Within r²SCAN, intermetallic MnPd$_3$Pt$_2$ (space group C2) (remark: not the ground state) is found to have a density of states within about 0.4 eV of the Fermi energy of 0.944 states/eV per atom, a spin polarisation of the electronic states near the Fermi level of 4.37 %, a shear modulus (VRH average) of 63.10 GPa, an E$_{Hill}$ of 170.9 GPa, a largest local spin magnetic moment μ$_{spin}$ of 4.296 μB and an enthalpy of mixing ΔH$_{mix}$ from the C2/m end members MnPt$_5$ and MnPd$_5$ of -31.15 meV per atom.
strontium molybdate(VI) (space group C2/c) was studied in DD-RSH-CAM, where its calculated width of the largest electronic gap close to E$_F$ equals 7.077 eV and its calculated occupied-unoccupied gap equals 7.077 eV.
Ca$_2$N$_2$S(010) surface (space group C2/c) (film 5.8 angstroms in thickness) was studied in TM (remark: doubtful: it includes the strain energy of another functional's geometry), where its surface formation energy equals 0.78 J/m².
A slab model of the (110) surface of intermetallic TiFe$_2$Rh (around 8 angstroms thick, outermost iron swapped out for osmium) was studied in PBEsol+SOC, where its net magnetic moment μ equals 0.67 μ_B/atom.
Within PBEsol, Te substituting for Se (site 4 of 5) in a sheet of Ga6Se5S (1 in 15) (remark: doubtful) is found to have a conduction band minimum below the vacuum level of 3.84 eV.
Within LDA, intermetallic Zn$_3$Al(110) surface (space group P4/mmm) (film 7.8 angstroms in thickness) (remark: doubtful) is found to have a WF of 4.70 eV.
intermetallic Mg$_3$VRh$_4$(110) surface (space group P4/mmm) (film 6.5 angstroms in thickness) was studied in HSE06, where its density of states within about 0.2 eV of the Fermi energy equals 0.402 states/eV per atom, its spin polarisation of the electronic states near the Fermi level equals -11.18 % and its largest local spin magnetic moment μ$_{spin}$ equals 2.007 μB.
Within WC, calcium palladium germanide (Ca$_2$Pd$_6$Ge$_3$) (space group P$\bar{6}$2m) (remark: doubtful: it includes the strain energy of another functional's geometry) is found to have an enthalpy of formation of -0.63 eV per atom.
potassium hafnium fluoride (space group P$\bar{6}$2m) was studied in HSE06 (remark: doubtful: it includes the strain energy of another functional's geometry), where its enthalpy of formation equals -3.53 eV per atom.
Within r2SCAN+D3(BJ), Zn substituting for Ga (site 2 of 4) in Ga4Al4TeSe7 (space group P3m1) (1 in 16) is found to have a lattice parameter along the a axis of 3.799 Å, a lattice parameter c of 32.32 Å, an avg. dopant–NN distance (4 neighbors) of 2.453 Å and a change in average atomic volume of -0.709 %.
Hg$_3$S$_2$Se(010) surface (space group Cc) (film 19.0 angstroms in thickness) was studied in r2SCAN+D3(BJ)-ATM, where its surface formation energy equals 0.31 J/m².
A neutral Hf vacancy (12-fold site) in Hf6GaBi2 (space group P-62m) (27-atom cell) was studied in r²SCAN, where its mean outward displacement of first-shell atoms from the defect site equals -0.054 Å and its displacement d$_{max}$ of the most displaced host atom equals 0.494 Å.
V$_{Ba}^{×}$ in barium lanthanum palladium arsenide (BaLaPd$_2$As$_2$) (space group P$\bar{3}$m1) (supercell size: 24 atoms, reference: pure elements) was studied in BEEF-vdW (remark: doubtful: it includes the strain energy of another functional's geometry), where its E$_f$ equals 3.77 eV.
Within PBEsol, thorium nitride fluoride(10$\bar{1}$0) surface (space group R$\bar{3}$m) (film 4.6 angstroms in thickness) is found to have a surface formation energy of 1.57 J/m².
Within r²SCAN, V$_{Al}^{×}$ (site 2 of 3) in intermetallic TiRu$_6$Al$_5$ (space group I4/mmm) (supercell size: 24 atoms, reference: pure elements) is found to have an E$_f$ of 4.62 eV.
intermetallic ZrAu$_2$Ga(110) surface (space group Fm$\bar{3}$m) (film 9.3 angstroms in thickness) was studied in r2SCAN+rVV10+SOC (remark: doubtful: it includes the strain energy of another functional's geometry), where its surface formation energy equals 1.43 J/m².
Within r2SCAN+SOC, Ge substituting for Si (4-fold site) in Ca2Ni4AlSi3 (space group C222) (1 in 9) is found to have a ΔE$_{sub}$ of 0.19 eV.
Ti$_{Ta}^{×}$ in titanium tantalum niobium carbide (Ti$_2$TaNbC$_4$) (space group R$\bar{3}$m) (supercell size: 32 atoms, reference: pure elements) was studied in PBEsol, where its E$_f$ equals -0.51 eV.
Within BEEF-vdW, intermetallic Mg$_4$La$_5$Al(110) surface (space group P4/mmm) (film 10.9 angstroms in thickness) is found to have a WF of 3.31 eV.
Within HSE06, Hg$_{Zn}$ (site 2 of 2) in intermetallic BaPdZn$_2$ (space group R3m) (1 out of 16) is found to have a ΔE$_{sub}$ of -0.12 eV.
La4Y2C3Se3 (space group C2/m) was studied in r²SCAN, where its shear modulus (VRH average) equals 50.85 GPa, its E$_{Hill}$ equals 127.7 GPa, its Poisson's ratio from the Hill-averaged bulk and shear moduli equals 0.255, its isotropic aggregate V$_P$ equals 5.093 km/s, its transverse sound velocity v$_t$ of the polycrystalline aggregate equals 2.920 km/s and its Debye temperature (elastic) equals 337.9 K.
Within rev-vdW-DF2, ZrW$_2$MoSe$_5$S$_3$ (space group Pm) is found to have an atomic volume of 20.5 Å^3/atom.
Zn$_{Al}$ (site 4 of 5) in intermetallic La$_2$AgAl$_7$ (space group P4mm) (1 out of 28) was studied in HSE06, where its density of states within about 0.4 eV of the Fermi energy equals 0.250 states/eV per atom.
uranium molybdenum tungsten boride (U$_2$MoWB$_8$) (space group Amm2) was studied in PBEsol, where its atomic volume equals 10.2 Å^3/atom.